DFT results

## H-decorated O vacancy near the interface of amorphous Al2O3 on amorphous InGa3Zn2O8, 0.3 Å into the amorphous InGa3Zn2O8 from interface 1
HSE06 results
remark: one site in one model; includes a wider rearrangement of the stack; a lower structure may be missing; the passivant doesn't stay bonded at the defect; its depth differs with its charge; not checked against measurements
H binding energy relative to interstitial H 5.5 Å into a-InGa3Zn2O8, positive if bound, EF at the VBM of a-InGa3Zn2O8: -0.31 eV
hydrogen binding energy with respect to interstitial H 5.5 Å into amorphous InGa3Zn2O8 (positive = bound), Fermi level in the middle of the amorphous InGa3Zn2O8 band gap: -0.31 eV
E_bind (> 0 if bound) relative to interstitial H 5.5 Å into amorphous InGa3Zn2O8, EF at CBM (a-InGa3Zn2O8): -0.31 eV